| formula | case | functional | remark | result |
|---|---|---|---|---|
| NiCl2* + Si* → NiCl* + SiCl* over the Ni-terminated δ-Ni2Si (100) surface (cell axes b < a < c) | - | harmonic transition-state theory on rev-vdW-DF2 | this method missed its lab check on barriers; the saddle is only one stage's, and another may be higher; DFT didn't follow the whole path | log10 of the site-normalized backward rate constant in s⁻¹ at unit coverages, 300 °C 10.4 |
| MoO2Br2* → MoOBr2* + O* on Mo(110) precovered with 8.0 O/nm² | 1.12 nm² cell | harmonic transition-state theory on rev-vdW-DF2 | this method missed its lab check on clean surfaces' barriers; the barrier may be far too high, as the path may not begin at the reactant's lowest pose; the saddle has no imaginary mode on a rigid slab; the layer rearranges into a higher form than its reference, and a lower one may exist | log10 of the site-normalized backward rate constant in s⁻¹ at unit coverages, 300 °C 8.4; log10(sr) at 300 °C, with sr the reactive sticking coefficient without blocking by the layer 0.0 |